Calculated properties

amorphous Si50B25Na25 oxide by r²SCAN+rVV10 (remark: a learned potential made the glass; the cells have voids) -> c_v (harmonic, 500 K) 1.05 J/g·K, c_v (harmonic, 600 K) 1.12 J/g·K